Calculated properties

Task: estimate the r2SCAN+rVV10 result for initially bare Ni(111), after adsorbing 4.8 H per nm² (0.62 nm² cell) (remark: from a provisional projection).
Answer: average back-bond ICOHP to Ni before surface modification (bonds that stay intact, surface Ni that receives 1 added H) -1.09 eV and final-state average ICOHP of the unbroken back bonds to Ni of surface Ni atoms having 1 added H neighbors -1.02 eV

Q: What does r2SCAN+rVV10 give for the clean NiAl(110) surface after uptake of 8.7 Br atoms/nm² (0.92 nm² supercell) (remark: from a provisional projection)?
A: The initial-state average ICOHP of the back bonds to Ni left unbroken, for surface Al that gains 2 added Br neighbours is -1.42 eV and the average Al-Ni back-bond ICOHP after surface modification (unbroken bonds, surface Al with 2 added Br) is -1.32 eV.